Q: What does HSE06 hybrid DFT give for a nearest-neighbor Ta_Hf–Ca_Hf pair in monoclinic hafnium dioxide (charge 0, spin 1/2, about C1 symmetry, nucleus: Hf with 7 O at 2.04 to 2.26 Å, 3.98 Å from the atom with the most spin) (remark: this charge is never the stable one; the isotropic part lacks core polarization)?
A: The ¹⁷⁷Hf isotropic hyperfine parameter a_iso is 7.49 MHz and the ¹⁷⁷Hf dipolar HFC A_dip (A∥ = A_iso + 2A_dip) is 3.16 MHz.